CH3F(ads) on Si-terminated TiSi2(111), C54 phase by RPBE//rev-vdW-DF2 (remark: the same calculation in rev-vdW-DF2 missed its lab check) => chemisorption or physisorption energy (negative if bound) 0.06 eV, energy of formation from CH4(g), HF(g) and H2(g) 1.27 eV